With ωB97X-D3(BJ), we obtain for gaseous triplet CuH(acac)(NH2) (acac: acetylacetonate) (remark: a species has a lower, rearranged form; a species is a high-lying triplet, not what would really form) a total dipole moment of 3.62 D.
With ωB97M-V without VV10//ωB97X-D3(BJ), we obtain for gaseous YCl2(NHtBu) (name: (tert-butylamido)dichloroyttrium) a permanent dipole moment of 3.51 D.
Calculations on gaseous IrO(acac)(cod) (acac: acetylacetonate, cod: 1,5-cyclooctadiene) with ωB97X-D3(BJ) yield a total dipole moment of 4.34 D.
Calculations on gaseous TaH2F3 with ωB97X-D3(BJ) yield a total dipole moment of 0.05 D.